Calculated properties

When breaking of the Si–Ge bond in the SiGe model compound SiH2(GeH3)-GeH3 by the HO2⁻ ion (its O–O bond remaining unbroken) under aqueous conditions (plus 3 explicit H2O, etchant conc. 1 M, proceeding associatively) is calculated with r2SCAN-D4/SMD//B3LYP-D4 (remark: this method missed its lab check; no saddle was found, so a constrained structure stands in for it), the G(TS2) − G(separated reactants) for the Si–Ge bond-breaking step at 25 °C is 44.1 kJ mol⁻¹.
We ran HSE06 on a Br-on-O substitution in α-Ga2O3 in R-3c, No. 167 (remark: this method missed its lab check) and found that its most positive thermodynamically stable charge state is 1 e and its lowest stable defect charge state is 0.00 e.